RhHgCsCl₆ [P312, #149] | r²SCAN+rVV10 shifted to the HSE06 gap | refractive index at 589 nm (E ⊥ c) 1.92 | refractive index at 589 nm for light polarized along c 1.85
Ce₂SrS₄ [I4̄2d, #122] | r²SCAN shifted to the HSE06 gap | refractive index at 589 nm (E ⊥ c) 2.40 | refractive index at 589 nm for light polarized along c 2.41
MgCa₂PoO₆ [P2₁/c, #14] | r²SCAN shifted to the HSE06 gap | refractive index n for 589 nm light polarised at 6° to the c axis 2.05 | index of refraction for b-polarized light (589 nm) 2.05 | refractive index (589 nm, nearly ⊥ bc plane) 2.07
Ag₂Se₂O₇ [P2₁/c, #14] | r²SCAN shifted to the HSE06 gap | refractive index n for 589 nm light polarised at 45° to the c axis 2.07 | RI at 589 nm (vibration direction 40° from a) 2.13 | index of refraction for b-polarized light (589 nm) 2.14
TlK₂CsBr₆ [R3, #146] | r²SCAN+rVV10 shifted to the HSE06 gap | refractive index at 589 nm (E ⊥ c) 1.86 | refractive index at 589 nm for light polarized along c 1.87
ZrLi₂Na₂O₄ [C2/m, #12] | r²SCAN shifted to the HSE06 gap | RI at 589 nm (vibration direction 25° from a) 1.72 | index of refraction for b-polarized light (589 nm) 1.78 | refractive index n for 589 nm light polarised at 63° to the c axis 1.84
Zn₃V₄P₆O₂₄ [P1̄, #2] | r²SCAN+U shifted to the HSE06 gap | RI at 589 nm (vibration direction 42° from a) 1.78 | refractive index n for 589 nm light polarised at 30° to the c axis 1.82 | RI at 589 nm (vibration direction 18° from b) 1.83
ZnSb2O3Cl2 [Pnma] | r²SCAN+rVV10 shifted to the HSE06 gap | refractive index for 589 nm light polarised parallel to the a-axis 2.03 | index of refraction for b-polarized light (589 nm) 2.05 | refractive index at 589 nm for light polarized along c 2.07
Mn₆SrO₁₂ [C2/m, #12] | r²SCAN+U shifted to the HSE06 gap | RI at 589 nm (vibration direction 54° from a) 2.58 | index of refraction for b-polarized light (589 nm) 3.32 | refractive index n for 589 nm light polarised at 13° to the c axis 3.36
PuCsH₂Br₈ [P1̄, #2] | r²SCAN+rVV10 shifted to the HSE06 gap | refractive index n for 589 nm light polarised at 27° to the c axis 1.98 | RI at 589 nm (vibration direction 55° from a) 2.03 | RI at 589 nm (vibration direction 26° from b) 2.09
CdCa₃ON₂ [P4/mmm, #123] | r²SCAN shifted to the HSE06 gap | refractive index at 589 nm (E ⊥ c) 2.43 | refractive index at 589 nm for light polarized along c 3.17
Zn₃Te₂O₆Cl₂ [C2/m, #12] | r²SCAN+rVV10 shifted to the HSE06 gap | refractive index n for 589 nm light polarised at 41° to the c axis 1.88 | index of refraction for b-polarized light (589 nm) 1.98 | RI at 589 nm (vibration direction 22° from a) 2.02